Compound  Case  Functional  Remark  Result
aqueous [Ni(CH2N5)2(OH)(H2O)3]⁻  octahedral, triplet, ligand bound by 2 ring N; ligand, in any protonation state: 5-aminotetrazolate  ωB97M-V/SMD//B3LYP-D4 with no outer waters  a species may have a lower form  IAO partial charge of Ni 1.34 e; mean intrinsic atomic orbital charge per 5-aminotetrazolate ligand -0.84 e; average IAO charge per water ligand 0.01 e; hydroxide ligand IAO charge -0.70 e; IAO charge on the most positive H 0.421 e; unpaired spin population on the Ni atom 1.75
[Ni(NH3)6]³⁺ dissolved in water  octahedrally coordinated, doublet spin state  ωB97M-V/SMD//B3LYP-D4 with no outer waters  -  IAO partial charge of Ni 1.44 e; mean IAO partial charge per coordinated ammonia molecule 0.26 e; IAO charge on the most positive H 0.360 e; unpaired spin population on the Ni atom 0.82